Calculated properties

formula & space group & system & method & remark & result \\
\hline
Mg$_2$Cd$_2$SeTe$_3$ & No. 25 & point defect Va$_\text{Te}^{0}$ (site 2 of 2), 32-atom supercell & DFT-HSE06 & - & computed width of the largest electronic gap close to E$_F$ 2.281 eV; computed E$_{LUMO}$ − E$_{HOMO}$ 2.281 eV \\
SrHOBr & No. 12 & point defect S$_\text{O}$, sublattice concentration 1/8 & GW (G0W0@r2SCAN) & - & computed width of the largest electronic gap close to E$_F$ 6.234 eV; computed E$_{LUMO}$ − E$_{HOMO}$ 6.234 eV \\
Sn$_6$SiO$_8$ & No. 119 & point defect Bi$_\text{Sn}$, sublattice concentration 1/12 & DFT-r2SCAN & - & lattice parameter c 9.886 Å; ⟨d⟩ from the doped site to its 2 NNs 2.169 Å; atomic volume change ΔΩ/Ω$_0$ -0.805 % \\
scandium rhodium nickel boride (ScRh$_2$NiB) & No. 123 & point defect Va$_\text{B}^{0}$, 30-atom supercell & DFT-HSE06 & - & DOS within ~0.4 eV of E$_F$ 0.486 states/eV per atom \\
Ni$_3$Te$_2$Se$_4$ & No. 12 & (010)-oriented surface, d$_{slab}$ = 3.7 Å & r2SCAN+rVV10 & - & DOS within ~0.2 eV of E$_F$ 0.722 states/eV per atom \\
manganese iron zinc nitride (MnFe$_2$ZnN) & No. 123 & point defect Cd$_\text{Fe}$, sublattice concentration 1/12 & DFT-PBEsol & - & lattice parameter c 3.688 Å; ⟨d⟩ from the doped site to its 2 NNs 2.105 Å; atomic volume change ΔΩ/Ω$_0$ 3.619 % \\
Sn2Ge5Si & Cm & neutral Si vacancy, 32-atom cell, from the pure elements & DFT-PBEsol & doubtful: it relaxed to a cell whose proportions differ from the given one's by over 8% & ΔE$_f$ 1.16 eV \\
uranium ruthenium carbide (U$_2$RuC$_2$) & No. 139 & (001)-oriented surface, d$_{slab}$ = 12.3 Å & DFT-PBEsol & - & mean nearest-neighbour distance 2.221 Å; slab thickness between the outermost nuclei 10.47 Å; shortest interatomic contact 2.134 Å \\
Mg$_2$FeH$_6$ (dimagnesium iron hexahydride) & No. 225 & point defect Va$_\text{Mg}^{0}$, 36-site supercell, all Δμ = 0 relative to the elemental phases & DFT-PBEsol & - & ΔE$_f$ 4.51 eV \\
Co-Pt-Ni compound Co$_3$Pt$_3$Ni$_2$ & No. 71 & (100)-oriented surface, d$_{slab}$ = 9.1 Å & DFT (LDA) & - & magnetization M 1.00 Bohr magnetons per atom \\
In$_2$Ga$_4$As$_5$Sb & No. 5 & point defect P$_\text{As}$ (site 1 of 3), sublattice concentration 1/10 & DFT-r2SCAN & - & lattice parameter a 17.54 Å; lattice constant b 5.890 Å; lattice parameter c 5.877 Å; ⟨d⟩ from the doped site to its 4 NNs 2.464 Å; atomic volume change ΔΩ/Ω$_0$ -0.917 % \\
copper bismuth indium selenide (CuBiIn$_4$Se$_8$) & No. 160 & point defect Va$_\text{In}^{0}$ (4-fold site), 28-site supercell, all Δμ = 0 relative to the elemental phases & GAM & doubtful: it includes the strain energy of another functional's geometry & ΔE$_f$ 1.87 eV \\
Mg2CdHgSe4 & P3m1 & (11-20) surface, 4.3 Å film & DFT-r2SCAN & - & computed energy gap 2.60 eV \\
Zr3GeO8 & I-42m & Pb substituting for Ge, 1 in 4 & DFT (LDA) & doubtful: it includes the strain energy of another functional's geometry & substitution energy E$_{sub}$ 3.49 eV \\
Ir3Rh2 & I4/mmm & neutral Ir vacancy (next to 8 Ir and 4 Rh), 25-atom cell, Rh-rich & TPSS & doubtful: it includes the strain energy of another functional's geometry & ΔE$_f$ 1.95 eV \\
Nb-Ni compound NbNi$_8$ & No. 139 & (100)-oriented surface, d$_{slab}$ = 11.2 Å & DFT-HSE06 & - & magnetization M 0.49 Bohr magnetons per atom \\
Sr2BiF2 & I4/mmm & (101) surface, 15.5 Å film & HSEsol & - & DOS within ~0.2 eV of E$_F$ 0.077 states/eV per atom \\
TaCoGe & P-43m & - & DFT-r2SCAN & - & lattice parameter a 5.770 Å; ρ 10.81 g cm⁻³; mean nearest-neighbour distance 2.472 Å; mean nearest-neighbour (NN) distance of cobalt for a coordination number of 8 2.499 Å \\
NbSn4S8Se2 & P-3m1 & Bi substituting for Sn (next to 3 S and 3 Se), 1 in 16 & rVV10 & - & substitution energy E$_{sub}$ 1.05 eV \\
YPd2Zn4 & P42/mnm & - & DFT-PBEsol & - & average volume per atom 16.3 Å3/atom \\
niobium platinum silicide (NbPtSi) & No. 62 & (001)-oriented surface, d$_{slab}$ = 3.7 Å & DFT (LDA) & doubtful: it includes the strain energy of another functional's geometry & surface formation energy 2.51 J/m² \\
Cu4Zn8Sn & C2/m & Cd substituting for Zn (14-fold site), 1 in 16 & DFT-HSE06 & - & substitution energy E$_{sub}$ 0.18 eV \\
Pt-Ni-Ga compound Pt$_4$Ni$_3$Ga & No. 139 & (100)-oriented surface, d$_{slab}$ = 9.6 Å & HSE12s & doubtful: it includes the strain energy of another functional's geometry & surface formation energy 1.69 J/m² \\
wurtzite boron monophosphide & No. 186 & point defect Co$_\text{B}$, sublattice concentration 1/24 & r2SCAN+rVV10 & - & substitution energy E$_{sub}$ 2.75 eV \\